First-principles data

LiAuH2 in No. 166 was studied in HSE12, where its calculated bandgap equals 1.2 eV.
Within HSEsol, NaLuS2 in No. 166 is found to have a calculated bandgap of 3.2 eV.
MgCd2S2Te in No. 8 was studied in GLLB-SC, where its calculated bandgap equals 2.2 eV.
Within HSE, TiVS4 in No. 109 is found to have a calculated bandgap of 0.0 eV.
Within GGA-PBEsol, the (010) surface of TaRh2 in Cmcm (11.9 Å film) is found to have a calculated bandgap of 0.0 eV.
Within LDA, Ni2ZrGe2 (100) in No. 129 (7.6-Å-thick slab) is found to have a calculated bandgap of 0.0 eV.
Within GW (G0W0 from r²SCAN), an atomically thin sheet of Mo2SSeTe2 in No. 12 (layer count 1) is found to have a calculated bandgap of 2.2 eV.
Within HSE, CaCu2GeSe4 (100) in No. 121 (6.1-Å-thick slab) is found to have a calculated bandgap of 1.9 eV.